- HSc2 [No. 164]: DFT-PBE magnetization M 0.00 μB/atom
- BaMnSn [P4/nmm]: DFT-r2SCAN magnetization M 0.00 μB/atom
- Cs5AuTe2 [P63/mmc]: DFT-PBE average volume per atom 62.6 Å3/atom
- AgO3Ta [No. 167]: DFT-HSE06 calculated minimum vertical gap between the valence and conduction bands 3.50 eV